1. Y2LuAlO6 (R-3), under biaxial strain of -1% in the (10-10) plane: hybrid DFT (HSE06) calculated E_g 5.8 eV
2. Pb5S2Te3 (C2/m): DFT (r2SCAN) calculated E_g 0.9 eV
3. CsIrTe2 (P-3m1): RS-DDH calculated E_g 1.5 eV
4. SrCdAsI (R-3m), under biaxial strain of +1% in the (0001) plane: HSE06+D3(BJ) calculated E_g 1.5 eV
5. marcasite-type osmium diantimonide: DFT (LDA) calculated E_g 0.3 eV [measured: band gap 0.2 eV]
6. Li2GeI4 (C2/m): HISS+SOC calculated E_g 2.9 eV
7. Al6As5N (P31m): hybrid DFT (HSE06) calculated E_g 1.6 eV
8. B2Al2PSb2As (C2): r2SCAN-L calculated E_g 0.5 eV
9. ScNbMoGa (P4mm), under biaxial strain of +0.5% in the (110) plane: r2SCAN+rVV10 calculated E_g 0.0 eV
10. Si5C (I-4m2), (001) in-plane biaxial strain of +2.25%, no out-of-plane cell relaxation: DFT (r2SCAN) calculated E_g 0.0 eV
11. V2MoWO10 (P-4): r2SCAN+D3(BJ)-ATM (remark: not the ground state) calculated E_g 0.9 eV
12. NaIrSe2 (R-3m): RS-DDH calculated E_g 1.4 eV